Within r2SCAN+rVV10//rev-vdW-DF2, the reaction 4 Zn(C2H5)2(g) + MoCl4(g) → Mo(s) + 4 Zn(C2H5)Cl(g) + 4 C2H4(g) + 2 H2(g) (remark: this method missed its lab check, putting depositions too far uphill) is found to have a reaction energy from total electronic energies of 0.56 eV, a Gibbs free energy of reaction at 200 °C and 1 bar partial pressure of each gas of -3.14 eV, a Gibbs free energy of reaction at 300 °C and 1 bar partial pressure of each gas of -3.79 eV and a Gibbs free energy of reaction at 400 °C and 1 bar partial pressure of each gas of -4.44 eV.
the reaction Ru(C6H6)(chd)(g) + 12 O2(g) → Ru(s) + 12 CO2(g) + 7 H2(g) (chd: 1,3-cyclohexadiene) was studied in optB88-vdW//rev-vdW-DF2 (remark: this method missed its lab check, putting depositions too far uphill), where its reaction energy from total electronic energies equals -48.51 eV, its Gibbs free energy of reaction at 200 °C and 1 bar partial pressure of each gas equals -52.64 eV, its Gibbs free energy of reaction at 300 °C and 1 bar partial pressure of each gas equals -53.31 eV and its Gibbs free energy of reaction at 400 °C and 1 bar partial pressure of each gas equals -54.01 eV.
Within r2SCAN+rVV10//rev-vdW-DF2, the reaction 13/5 Al(CH3CH(CH2)CH3)3(g) + Ni(CH2CHCH2)Cp(g) → NiAl(s) + 8/5 AlCp(g) + 39/5 CH3C(CH2)CH3(g) + 49/10 H2(g) (remark: this method missed its lab check, putting depositions too far uphill) is found to have a reaction energy from total electronic energies of 6.22 eV, a Gibbs free energy of reaction at 200 °C and 1 bar partial pressure of each gas of -2.47 eV, a Gibbs free energy of reaction at 300 °C and 1 bar partial pressure of each gas of -4.00 eV and a Gibbs free energy of reaction at 400 °C and 1 bar partial pressure of each gas of -5.53 eV.
Within r2SCAN+rVV10//rev-vdW-DF2, the reaction IrH(PF3)4(g) + 1/16 chd(g) → Ir(s) + 4 PF3(g) + 3/8 CH4(g) (chd: 1,3-cyclohexadiene) (remark: this method missed its lab check, putting depositions too far uphill) is found to have a reaction energy from total electronic energies of 2.58 eV, a Gibbs free energy of reaction at 200 °C and 1 bar partial pressure of each gas of -0.14 eV, a Gibbs free energy of reaction at 300 °C and 1 bar partial pressure of each gas of -0.67 eV and a Gibbs free energy of reaction at 400 °C and 1 bar partial pressure of each gas of -1.18 eV.
Within rev-vdW-DF2, the reaction 1/2 [RhCl3]2(g) + 3/2 HCOOH(g) → Rh(s) + 3/2 CO2(g) + 3 HCl(g) (remark: this method missed its lab check, putting depositions too far uphill) is found to have a reaction energy from total electronic energies of -1.68 eV, a Gibbs free energy of reaction at 200 °C and 1 bar partial pressure of each gas of -3.36 eV, a Gibbs free energy of reaction at 300 °C and 1 bar partial pressure of each gas of -3.65 eV and a Gibbs free energy of reaction at 400 °C and 1 bar partial pressure of each gas of -3.94 eV.
Within rev-vdW-DF2, the reaction 3 MoO2Br2(g) + 4 SiHCl3(g) + 4 H2(g) → MoSi2(s) + 2 MoOBr3(g) + 2 SiCl4(g) + 4 HCl(g) + 4 H2O(g) (remark: this method missed its lab check, putting depositions too far uphill) is found to have a reaction energy from total electronic energies of 2.07 eV, a Gibbs free energy of reaction at 200 °C and 1 bar partial pressure of each gas of 1.88 eV, a Gibbs free energy of reaction at 300 °C and 1 bar partial pressure of each gas of 1.70 eV and a Gibbs free energy of reaction at 400 °C and 1 bar partial pressure of each gas of 1.54 eV.
Within optB88-vdW//rev-vdW-DF2, the reaction Ni(dmap)2(g) + 2/3 Si3H8(g) → NiSi2(s) + CH3N(CH3)CH2C(CH3)O(g) + CH3CHCH2(g) + CH3NCH2(g) + 8/3 H2(g) + H2O(g) (dmap: 1-dimethylamino-2-propoxide) (remark: this method missed its lab check, putting depositions too far uphill) is found to have a reaction energy from total electronic energies of 0.39 eV, a Gibbs free energy of reaction at 200 °C and 1 bar partial pressure of each gas of -3.74 eV, a Gibbs free energy of reaction at 300 °C and 1 bar partial pressure of each gas of -4.51 eV and a Gibbs free energy of reaction at 400 °C and 1 bar partial pressure of each gas of -5.28 eV.